DFT results

| Formula | Symmetry | System | Functional | Remark | Result |
|---|---|---|---|---|---|
| BaRh2P2 | I4/mmm | Ni substituting for Rh, 1 in 10 | DFT-r2SCAN | - | cell parameter a 3.962 angstrom; unit-cell parameter c 12.60 angstrom; avg. dopant–NN distance (4 neighbors) 2.241 angstrom; per-atom volume change ΔV/V0 -0.299 % |
| Co1 Cu1 | R3̄m | - | HISS | doubtful: the cells may be in different spin or electronic states, so their differences needn't come from the stated change | density of electronic states g(E) within roughly 0.2 eV on either side of the Fermi level 0.314 states/eV per atom; degree of spin polarisation around EF -35.22 % |
| Al1 Cu11 | P6̄2m | - | DFT-PBEsol | - | ΔEf -0.06 eV per atom |
| Mo3 Ta3 W2 | Immm | (0 1 0) facet, 9.0 Å thick film | DFT-PBEsol | doubtful | density of electronic states g(E) within roughly 0.2 eV on either side of the Fermi level 0.619 states/eV per atom |
| S4 Sn1 V1 | Imma | (1 1 0) facet, 9.8 Å thick film | DFT-HSE06 | - | density of electronic states g(E) within roughly 0.2 eV on either side of the Fermi level 0.096 states/eV per atom; largest local spin magnetic moment μ_spin 1.458 μ_B |
| ordered Cd₀.₃₇₅Hg₀.₆₂₅Te | Cm | point defect Bi_Te (site 6 of 8), site fraction 1/16 | DFT (LDA) | doubtful | net spin magnetisation per cell 0.001 μ_B; largest local spin magnetic moment μ_spin 0.000 μ_B |
| Mo1 S1 Se9 Ta4 | Cm | point defect Bi_Se (site 9 of 9), site fraction 1/27 | r2SCAN+D3(BJ) | - | substitution energy E_sub 2.20 eV |
| Ga1 Mg1 Pd1 | Pnma | (1 0 0) facet, 5.8 Å thick film | DFT-HSE06 | - | density of electronic states g(E) within roughly 0.2 eV on either side of the Fermi level 0.390 states/eV per atom |
| Au4 Ba1 La1 | P6/mmm | - | DFT-PBEsol | - | lowest optical phonon frequency at Γ (imaginary shown as negative) 34.51 1/cm |
| Ag1 Pt1 | P3̄m1 | (0001) facet, 9.5 Å thick film | r2SCAN+SOC | doubtful: it includes the strain energy of another functional's geometry | surface formation energy 1.07 J m⁻² |
| Si1 Zr2 | I4/mcm | point defect Bi_Si, site fraction 1/8 | DFT-HSE06 | - | density of electronic states g(E) within roughly 0.4 eV on either side of the Fermi level 0.358 states/eV per atom |
| Co1 Pd2 Ti3 | P4/mmm | point defect Ti_Pd×, cell size N_atoms = 24 | DFT-PBEsol | doubtful | net spin magnetisation per cell 0.000 μ_B |